DFT results

[r2SCAN] Li2MgHfO4 (I-4m2): me* in the ab plane = 0.42 m0, effective electron mass in the c direction = 10 m0